Calculated properties

At the r2SCAN+SOC level, hexagonal Zr-Ru-Al compound ZrRuAl(10$\bar{1}$0) surface (space group P$\bar{6}$2m) (8.4 Å thick film) (remark: doubtful: it includes the strain energy of another functional's geometry) shows a surface energy of 1.83 J m⁻².